ordered Mg0.25Cd0.25Zn0.5Te (No. 156) was studied in HSE, where its E_f equals -0.69 eV atom⁻¹.

Within WC, Ge2PbS3 (No. 164) is found to have an E_f of -0.36 eV atom⁻¹.

Within r²SCAN, RbKPb2Sb2 (P3m1) is found to have an E_f of -0.44 eV atom⁻¹.

InSeS (No. 12) was studied in RPA@r2SCAN, where its E_f equals -0.63 eV atom⁻¹.

Within MACE-MPA-0 (machine-learned potential), Ir2Au3PtFe2 (No. 47) is found to have an E_f of 0.19 eV atom⁻¹.

Within MACE-MPA-0 (machine-learned potential), MoAg4 (I4/m) is found to have an E_f of 0.50 eV atom⁻¹.

Within r²SCAN, ordered HgGe0.5Si0.5As2 (No. 1) is found to have an E_f of 0.06 eV atom⁻¹.

Within PET-OMat-S (machine-learned potential), Rh2Ni3 (Immm) is found to have an E_f of 0.04 eV atom⁻¹.

Within HSE, BaBi2 (P21/m) is found to have an E_f of -0.76 eV atom⁻¹.

HgSn4Se2Te3 (No. 160) was studied in r²SCAN, where its E_f equals -0.26 eV atom⁻¹.

Cs2GeClBr3 (No. 71) was studied in WC (remark: doubtful: it includes the strain energy of another functional's geometry), where its E_f equals -1.48 eV atom⁻¹.

Ag2TeBr6 (No. 148) was studied in HSE06+D3(BJ), where its E_f equals -0.58 eV atom⁻¹.